Computed values

Q: What does r²SCAN give for a neutral C vacancy (next to 2 Nb) in Y2Nb2C3 (P-1) (35-atom cell)?
A: The maximum host-atom displacement is 0.145 Å.

Task: estimate the r²SCAN result for a neutral Cu interstitial defect in CdZn₆S₇ (C2) (calculated in a cell of 28 atoms).
Answer: maximum host-atom displacement 0.111 Å

Task: estimate the r²SCAN+D3(BJ) result for the neutral S self-interstitial in 2H-tungsten disulphide (calculated in a cell of 24 atoms) (remark: doubtful: the cells may differ in a second way, such as a distortion that only some of them made, so their differences needn't come from the stated change).
Answer: maximum host-atom displacement 0.998 Å

Q: What does r²SCAN give for a neutral He interstitial defect in LiVF₆ (C2/m) (calculated in a cell of 32 atoms)?
A: The maximum host-atom displacement is 0.159 Å.